At the PBEsol level, a sheet of Bi4Sb2Te3S6 shows an energy of mixing from Bi4Sb2Te9 and Bi4Sb2S9 as such sheets of 31.96 meV/atom.
At the PET-OMAD-S (machine-learned potential) level, a two-dimensional structure of Bi₄Sb₂Te₇S₂ shows an energy of mixing from Bi4Sb2Te9 and Bi4Sb2S9 as such sheets of 17.73 meV/atom.
At the vdW-DF-C09 level, a two-dimensional structure of Bi₄Sb₂Te₄S₅ (remark: doubtful: it includes the strain energy of another functional's geometry) shows an energy of mixing from Bi4Sb2Te9 and Bi4Sb2S9 as such sheets of 46.54 meV/atom.